Computed values

We ran transition-state theory with Eckart tunneling on ωB97M-V//ωB97X-D3(BJ) on the gas-phase oxidative addition of HCl to the rhodium complex Rh(hfac)(CO)2, yielding RhH(hfac)Cl(CO)2 (hfac: hexafluoroacetylacetonate) (remark: this method missed its lab check on rates; may be far slower at low pressure) and found that its log10 k_HPL at 100 °C (k in cm³/molecule/s) is -26.3, its log10 k_HPL at 200 °C (k in cm³/molecule/s) is -23.5, its log10 k_HPL at 300 °C (k in cm³/molecule/s) is -21.6 and its log10 k_HPL at 400 °C (k in cm³/molecule/s) is -20.3. We ran transition-state theory with Eckart tunneling on PBE0-D3(BJ)//ωB97X-D3(BJ) on the gas-phase abstraction W((CH3)3CN)2(N(CH3)2)2 + OH → W(CH3C(CH2)(CH3)N)((CH3)3CN)(N(CH3)2)2 + H2O (remark: not checked against measurements; overstated, as the saddle lies below the reactants) and found that its log10 k_HPL at 100 °C (k in cm³/molecule/s) is -10.3, its log10 k_HPL at 200 °C (k in cm³/molecule/s) is -10.9, its log10 k_HPL at 300 °C (k in cm³/molecule/s) is -11.3 and its log10 k_HPL at 400 °C (k in cm³/molecule/s) is -11.6. We ran transition-state theory with Eckart tunneling on CCSD(T)//ωB97X-D3(BJ) on the reaction of SiBr2I2 with HI to form SiBrI3 and HBr in the gas phase (remark: the same calculation in ωB97M-V missed its lab check on rates; its basis overbinds saddles with such heavy atoms, so the barrier is probably too low) and found that its log10 k_HPL at 100 °C (k in cm³/molecule/s) is -38.0, its log10 k_HPL at 200 °C (k in cm³/molecule/s) is -32.8, its log10 k_HPL at 300 °C (k in cm³/molecule/s) is -29.4 and its log10 k_HPL at 400 °C (k in cm³/molecule/s) is -27.0. We ran transition-state theory with Eckart tunneling on CCSD(T)//ωB97X-D3(BJ) on the exchange reaction MoHF5(g) + SiH4(g) → MoH2F4(g) + SiH3F(g) (remark: not checked against measurements; a lower saddle may exist; its basis overbinds saddles with such heavy atoms, so the barrier is probably too low) and found that its log10 k_HPL at 100 °C (k in cm³/molecule/s) is -21.5, its log10 k_HPL at 200 °C (k in cm³/molecule/s) is -19.8, its log10 k_HPL at 300 °C (k in cm³/molecule/s) is -18.6 and its log10 k_HPL at 400 °C (k in cm³/molecule/s) is -17.7. We ran transition-state theory with Eckart tunneling on PBE0-D3(BJ)//ωB97X-D3(BJ) on the protonolysis reaction RhCl3 + CH3C(O)OH → Rh(CH3C(O)O)Cl2 + HCl in the gas phase (remark: the same calculation in ωB97M-V missed its lab check on rates; a ground state's spin is unsure; needs a change of spin, so may be far slower; overstated, as the saddle lies below the reactants) and found that its log10(k∞/cm³ molecule⁻¹ s⁻¹) at 100 °C on the singlet surface is -10.9, its log10(k∞/cm³ molecule⁻¹ s⁻¹) at 200 °C on the singlet surface is -11.8, its log10(k∞/cm³ molecule⁻¹ s⁻¹) at 300 °C on the singlet surface is -12.3 and its log10(k∞/cm³ molecule⁻¹ s⁻¹) at 400 °C on the singlet surface is -12.6. We ran transition-state theory with Eckart tunneling on PBE0-D3(BJ)//ωB97X-D3(BJ) on the exchange reaction MoI4(g) + BCl3(g) → MoClI3(g) + BCl2I(g) (remark: not checked against measurements) and found that its log10 k_HPL at 100 °C (k in cm³/molecule/s) is -19.3, its log10 k_HPL at 200 °C (k in cm³/molecule/s) is -18.2, its log10 k_HPL at 300 °C (k in cm³/molecule/s) is -17.5 and its log10 k_HPL at 400 °C (k in cm³/molecule/s) is -17.0. When the gas-phase formation of IrH(acac)Br(CO)2 from Ir(acac)(CO)2 and HBr via oxidative addition (acac: acetylacetonate) is calculated with transition-state theory with Eckart tunneling on PBE0-D3(BJ)//ωB97X-D3(BJ) (remark: the same calculation in ωB97M-V missed its lab check on rates; may be far slower at low pressure), the log10 k_HPL at 100 °C (k in cm³/molecule/s) is -19.3, the log10 k_HPL at 200 °C (k in cm³/molecule/s) is -18.0, the log10 k_HPL at 300 °C (k in cm³/molecule/s) is -17.2 and the log10 k_HPL at 400 °C (k in cm³/molecule/s) is -16.6. We ran transition-state theory with Eckart tunneling on ωB97M-V//ωB97X-D3(BJ) on the gas-phase ligand exchange Pt(acac)2 + Al(CH3)2Cl → Pt(acac)Cl + Al(acac)(CH3)2 (acac: acetylacetonate) (remark: not checked against measurements; overstated, as the saddle lies below the reactants; the pair may be trapped as a complex) and found that its log10 k_HPL at 100 °C (k in cm³/molecule/s) is -13.6, its log10 k_HPL at 200 °C (k in cm³/molecule/s) is -14.0, its log10 k_HPL at 300 °C (k in cm³/molecule/s) is -14.3 and its log10 k_HPL at 400 °C (k in cm³/molecule/s) is -14.4. When the reaction of TiBr4 with CH3SH to form Ti(CH3S)Br3 and HBr in the gas phase is calculated with transition-state theory with Eckart tunneling on PW6B95-D3(BJ)//ωB97X-D3(BJ) (remark: the same calculation in ωB97M-V missed its lab check on rates), the log10 k_HPL at 100 °C (k in cm³/molecule/s) is -23.8, the log10 k_HPL at 200 °C (k in cm³/molecule/s) is -21.7, the log10 k_HPL at 300 °C (k in cm³/molecule/s) is -20.2 and the log10 k_HPL at 400 °C (k in cm³/molecule/s) is -19.2. When the gas-phase protolysis Ti(CH3)2Cp2 + HI → Ti(CH3)Cp2I + CH4 is calculated with transition-state theory with Eckart tunneling on PBE0-D3(BJ)//ωB97X-D3(BJ) (remark: the same calculation in ωB97M-V missed its lab check on rates), the log10 k_HPL at 100 °C (k in cm³/molecule/s) is -13.6, the log10 k_HPL at 200 °C (k in cm³/molecule/s) is -13.8, the log10 k_HPL at 300 °C (k in cm³/molecule/s) is -13.9 and the log10 k_HPL at 400 °C (k in cm³/molecule/s) is -14.0. When the gas-phase ligand exchange Nb((CH3)3CN)(N(CH3)2)3 + SiH2I2 → Nb((CH3)3CN)(N(CH3)2)2I + SiH2IN(CH3)2 is calculated with transition-state theory with Eckart tunneling on PBE0-D3(BJ)//ωB97X-D3(BJ) (remark: not checked against measurements; overstated, as the saddle lies below the reactants), the log10 k_HPL at 100 °C (k in cm³/molecule/s) is -11.4, the log10 k_HPL at 200 °C (k in cm³/molecule/s) is -12.6, the log10 k_HPL at 300 °C (k in cm³/molecule/s) is -13.4 and the log10 k_HPL at 400 °C (k in cm³/molecule/s) is -13.9. When the exchange reaction InH2Cl(g) + SiH4(g) → InH3(g) + SiH3Cl(g) is calculated with transition-state theory with Eckart tunneling on r2SCAN-D4//ωB97X-D3(BJ) (remark: not checked against measurements), the log10 k_HPL at 100 °C (k in cm³/molecule/s) is -22.6, the log10 k_HPL at 200 °C (k in cm³/molecule/s) is -20.5, the log10 k_HPL at 300 °C (k in cm³/molecule/s) is -19.0 and the log10 k_HPL at 400 °C (k in cm³/molecule/s) is -18.0. We ran transition-state theory with Eckart tunneling on PBE0-D3(BJ)//ωB97X-D3(BJ) on the gas-phase abstraction Si(CH3)3(N(CH3)2) + Cl → Si(CH2)(CH3)2(N(CH3)2) + HCl (remark: overstated, as the saddle lies below the reactants) and found that its log10 k_HPL at 100 °C (k in cm³/molecule/s) is -9.4, its log10 k_HPL at 200 °C (k in cm³/molecule/s) is -9.3, its log10 k_HPL at 300 °C (k in cm³/molecule/s) is -9.3 and its log10 k_HPL at 400 °C (k in cm³/molecule/s) is -9.4. We ran transition-state theory with Eckart tunneling on ωB97M-V//ωB97X-D3(BJ) on the gas-phase protolysis NbF5 + PH3 → Nb(PH2)F4 + HF (remark: this method missed its lab check on rates) and found that its log10 k_HPL at 100 °C (k in cm³/molecule/s) is -30.7, its log10 k_HPL at 200 °C (k in cm³/molecule/s) is -27.0, its log10 k_HPL at 300 °C (k in cm³/molecule/s) is -24.5 and its log10 k_HPL at 400 °C (k in cm³/molecule/s) is -22.7. We ran transition-state theory with Eckart tunneling on r2SCAN-D4//ωB97X-D3(BJ) on the gas-phase reaction Ru(C2H5)Cp(CO)2 + SiCl(OSiH3)3 → Ru(C2H5)Cl(CO)2 + Si(OSiH3)3(cyclo[CHCHCHCHCH]) (second reactant: a molecular model of a chloride; surface modeled: silica) (remark: not checked against measurements) and found that its log10 k_HPL at 100 °C (k in cm³/molecule/s) is -47.5, its log10 k_HPL at 200 °C (k in cm³/molecule/s) is -41.2, its log10 k_HPL at 300 °C (k in cm³/molecule/s) is -37.1 and its log10 k_HPL at 400 °C (k in cm³/molecule/s) is -34.1. We ran transition-state theory with Eckart tunneling on PW6B95-D3(BJ)//ωB97X-D3(BJ) (ωB97X-V for some structures) on the gas-phase oxygen transfer Ru(cymene) + N2O → RuO(cymene) + N2 (cymene: p-cymene) (remark: the same calculation in ωB97M-V missed its lab check on rates; needs a change of spin, so may be far slower; overstated, as the saddle lies below the reactants; a far lower saddle may exist) and found that its log₁₀ k∞ at 100 °C (triplet PES, k∞ in cm³ molec⁻¹ s⁻¹) is -12.0, its log₁₀ k∞ at 200 °C (triplet PES, k∞ in cm³ molec⁻¹ s⁻¹) is -12.5, its log₁₀ k∞ at 300 °C (triplet PES, k∞ in cm³ molec⁻¹ s⁻¹) is -12.8 and its log₁₀ k∞ at 400 °C (triplet PES, k∞ in cm³ molec⁻¹ s⁻¹) is -13.1.